Computed values

LDA predicts that Na6O2BrCl (Fm-3m, no. 225) (remark: doubtful: it includes the strain energy of another functional's geometry) has an energy relative to the composition-weighted average of Na3OCl and Na3OBr in their Pm-3m forms of 1.059 meV atom⁻¹.